First-principles data

compound & space group & case & functional & result \\
\hline
Li$_2$AuSn & F$\bar{4}$3m & (111) in-plane biaxial strain of -1.2% & r²SCAN & electronic density of states near the Fermi level (within about 0.2 eV) 0.241 states/eV per atom; mean Fermi velocity ⟨v$_F$⟩ 10.88 10⁵ m/s; E$_{strain}$ 2.836 meV atom⁻¹; average in-plane stress (σ$_{xx}$ + σ$_{yy}$)/2 (tensile > 0) -1.784 GPa \\
Pd7Ga3 & C2/m & - & WC & electronic density of states near the Fermi level (within about 0.2 eV) 0.296 states/eV per atom \\